When Sb2S3 (diantimony trisulfide) in No. 62 is calculated with r²SCAN+D3(BJ), the electron effective mass is 0.46 m_e.
When Hf2SnSiO8 in No. 3 is calculated with DFT (LDA), the electron effective mass is 1.53 m_e.
When GaInN2 in No. 26 is calculated with GLLB-SC, the electron effective mass is 0.12 m_e.
We ran DFT-PBEsol on CsRb3IrCuC4 in P3m1 and found that its electron effective mass is 0.37 m_e.
When Y2Sc2AlInN6 in Cm is calculated with vdW-DF-C09, the electron effective mass is 0.36 m_e.
We ran r²SCAN+rVV10 on Bi4Sb4S6TeSe5 in Pm and found that its electron effective mass is 0.20 m_e.
We ran DFT-PBEsol on SnSi2GeO8 in No. 2 and found that its electron effective mass is 0.31 m_e.
We ran DFT-PBE on Cd12Se9Te2S in No. 8 and found that its electron effective mass is 0.06 m_e.
When Ca2AsCl in No. 156 is calculated with DFT-PBEsol, the electron effective mass is 0.32 m_e.
When Mg2SiGeN4 in Pc is calculated with PBE+D3, the electron effective mass is 0.30 m_e.
We ran optB88-vdW on LiGaS2 in I-42d and found that its electron effective mass is 0.34 m_e.
We ran DFT-PBEsol on TiC2O6 in No. 21 and found that its electron effective mass is 1.94 m_e.